{"compound": "monoclinic SnGeS3", "space_group": "No. 14", "system": "(110) slab", "method": "r2SCAN+rVV10", "E_surf [J m-2]": 0.23}
{"compound": "cubic Ca4MgCu", "space_group": "No. 216", "system": "(111) slab, same orientation, cut at a different position", "method": "DFT-r2SCAN", "E_surf [J m-2]": 0.63}
{"compound": "tetragonal ordered Mg0.2Cd0.8O", "space_group": "No. 87", "system": "(100) slab", "method": "DFT-r2SCAN", "E_surf [J m-2]": 1.02}
{"compound": "triclinic OsBe7Ge8As16", "space_group": "No. 1", "system": "(1-10) slab", "method": "DFT-r2SCAN", "E_surf [J m-2]": 0.74}